Computed values

## ZrS2 (R-3m), Cl on S's site, site 6c at 0 0 0.21
r2SCAN+rVV10 with HSE06 band edges results
(0/+1) defect level above the top of the valence band: 1.62 eV
(0/+1) defect level below the bottom of the conduction band: 0.02 eV

## orthorhombic LiVO2(TeO3) (P212121, no. 19), vanadium monovacancy
DD-RSH-CAM results
(-3/-1) defect level above the top of the valence band: 3.19 eV
(-3/-1) defect level below the bottom of the conduction band: 2.05 eV
(-5/-3) defect level above the top of the valence band: 3.86 eV
(-5/-3) defect level below the bottom of the conduction band: 1.38 eV

## hexagonal Ca6Sn2Ge (P-62m, no. 189), (11-21) slab, terminated by CaGe over Ca
r²SCAN results
work function Φ: 2.91 eV

## orthorhombic Be2PN3 (Cmc21, no. 36), (010) slab, terminated by Be2PN3 over Be2PN3, from the bulk band edges
HSE results
ionisation energy: 7.39 eV